First-principles data

compound & space group & theory & static relative permittivity \\
\hline
delafossite AlAuO$_{2}$ & R$\bar{3}$m, rhombohedral & DFT-LDA & 13.1 \\
Mo$_{2}$K$_{3}$O$_{7}$Br & P6$_{3}$/mmc, hexagonal & GGA-PBEsol & 9.6 \\